First-principles data

Formula & System & Theory & Remark & Hf 4f7/2 BE (vs. E$_{vac}$ of the adsorbate-free surface, one-point calibration to experiment) [eV] \\
\hline
fluorinated monoclinic HfO2(-111), with 18.3 F per nm² & surface Hf atom (bonded to 4 F and 4 O; 2.2 Å below the adsorbate-free surface's top heavy atom) beside intact adsorbed H2O, coverage 0.76 per nm² & PBEsol ΔSCF on r2SCAN+rVV10 geometries & its lab check passed, but had no case like this; the surface is metastable, as it has a lower form; its calibration, in a metal, may not carry over; a bond of the surface opens; less sure for a transition metal in a compound & 24.38 \\